Simulation summary

1. fluorine-terminated m-HfO2(-111) with a F surface density of 18.3 nm⁻², ligand transfer F* + SnCl4 → Cl* + SnFCl3, which hands Cl to a top Hf atom (originally bonded to 5 F and 3 O), 1.31 nm² cell: RPBE//r²SCAN+rVV10 (remark: r2SCAN+rVV10 missed its lab check on barriers; a higher saddle may lie on the way; a lower path may exist; the saddle may be that of another motion; the starting site has a lower form; the surface is metastable, as it has a lower form) reaction barrier with respect to the adsorbed reactant 1.11 eV, E_TS − E_separated reactants 1.50 eV, barrier for the reverse step, starting from the adsorbed products 0.27 eV
2. amorphous InGaO_x (In/Ga = 1/2), O atom (bonded to 3 In and 1 Ga at 1.93 to 2.37 Å), defect-free, quenched sample 4: r²SCAN with semicore states (remark: such values missed their lab check; a learned potential made the glass) oxygen-17 quadrupolar coupling C_Q 2.55 MHz